crystal	symmetry	functional	remark	formation energy [eV per atom]
Ca1 Fe1 Ni1 Si2	F222, orthorhombic	DFT (LDA)	doubtful: it includes the strain energy of another functional's geometry	-0.68